Computed values

Task: estimate the HSE06-D3(BJ)//r2SCAN+rVV10 result for the reaction O-H* + GaMe3 → O-GaMe2* + CH4 (first ligand exchange) on amorphous SiO₂ surface with 4.1 OH groups per square nanometer (periodic cell with a 1.45 nm² cross section) (remark: one patch of a glass that a learned potential made).
Answer: calculated thin-slab band gap including surface states before the reaction 7.32 eV, vacuum-aligned highest occupied eigenvalue of the initial slab -9.10 eV, slab ε_LUMO referenced to the vacuum level (before reaction) -1.78 eV, calculated post-reaction bandgap of the thin slab with surface states included and any volatile product desorbed 6.08 eV, energy of the slab's highest occupied state with respect to vacuum after reaction and desorption of any gaseous byproduct -7.63 eV and slab ε_LUMO referenced to the vacuum level (after the step, any evolved gas removed) -1.55 eV

Task: estimate the HSE06-D3(BJ)//r2SCAN+rVV10 result for the etch step (*N)2(*NH)Si(OH) + HF(g) → (*N)2SiF(OH)···*NH2 (HF adding across the Si-N back bond (to *NH)) on β-Si3N4(0001) with 6.0 OH and 6.0 NH per nm² (1.50 nm² cell) (remark: one edge is a state of the slab's back; the surface is metastable, as it has a lower form).
Answer: calculated band gap of the thin slab before the reaction step, including surface states 5.02 eV, pre-reaction highest occupied energy level of the slab with respect to vacuum -7.26 eV, position of the slab's lowest empty level prior to reaction, with the vacuum level set to zero -2.24 eV and calculated thin-slab band gap including surface states with the products adsorbed 5.01 eV

Q: What does HSE06-D3(BJ)//r2SCAN+rVV10 give for the reaction GaCH3(g) + H* → GaH(CH3)* (insertion in a surface bond) at a surface Si atom on H-terminated Si(001)-(2×1) (periodic cell with a 2.36 nm² cross section) (remark: its k-points omit Γ, so the gap may be too wide)?
A: The calculated thin-slab band gap including surface states before the reaction is 2.41 eV, the vacuum-aligned highest occupied eigenvalue of the initial slab is -5.63 eV, the slab ε_LUMO referenced to the vacuum level (before reaction) is -3.22 eV, the calculated gap between the highest occupied and lowest unoccupied levels of the thin slab at the transition state (surface states included) is 1.94 eV and the calculated band gap of the thin slab with adsorbed products (surface states included) is 2.41 eV.

Task: estimate the HSE06-D3(BJ)//r2SCAN+rVV10 result for the etch step (*Ge)(*GeH)2GeH + H2O(g) + H2O(g) → (*Ge)(*GeH)2Ge(OH) + H2(g) + H2O(g) (H2O replacing H, with a second H2O as the proton's relay) on Ge(110), with one H on each top Ge atom (1.36 nm² cell) (remark: its k-points omit Γ, so the gap may be too wide).
Answer: calculated band gap of the thin slab before the reaction step, including surface states 2.47 eV, pre-reaction highest occupied energy level of the slab with respect to vacuum -5.15 eV, position of the slab's lowest empty level prior to reaction, with the vacuum level set to zero -2.68 eV, calculated gap between the highest occupied and lowest unoccupied levels of the thin slab at the TS, including surface states 2.36 eV, calculated E_g (thin slab with surface states, after the step, any gaseous product desorbed) 2.47 eV and E_HOMO − E_vac of the slab (after the step, any gaseous product desorbed) -5.30 eV

Task: estimate the r2SCAN+rVV10 result for the etch step (*Ge)(*GeH)(*Si)SiH + H(g) → (*GeH)(*Si)SiH2 + *Ge• (H• breaking the Si-Ge back bond, from the Si side) on (100) surface of Si₀.₅Ge₀.₅ in the 2×1 reconstruction with one H at each end of every dimer (at a site with one Si that starts bonded to H at 1.49, Si at 2.36, Ge at 2.40 and Ge at 2.45 Å, whose 2.40 Å bond breaks, 1.22 nm² cell) (remark: its k-points omit Γ, so the gap may be too wide; one random arrangement of the alloy).
Answer: calculated band gap of the thin slab before the reaction step, including surface states 1.68 eV and calculated thin-slab band gap including surface states with the products adsorbed 0.70 eV